Computed values

* Ga4BAs3Sb2 (space group No. 8), neutral antimony on the arsenic site (site 1 of 3), periodic cell with 30 atoms: HSE06 computed widest gap near the Fermi level 0.935 eV, computed gap between filled and empty levels 0.935 eV
* zirconium tantalum carbide (Zr3Ta2C5) (space group No. 12), (100) slab, 4.7 Å thin film: HSEsol (remark: doubtful: it includes the strain energy of another functional's geometry) surface energy 4.78 J/m2
* intermetallic La3TiPd12 (space group No. 123), neutral vacant palladium site (site 3 of 5), 32-atom supercell, referenced to the pure elements: r2SCAN formation energy 1.39 eV
* ZnHgGeTe4 (space group No. 5): Hartree-Fock (remark: doubtful: it includes the strain energy of another functional's geometry) energy of mixing from Hg2GeTe4 and Zn2GeTe4 in the I-4 structure 10.35 meV/atom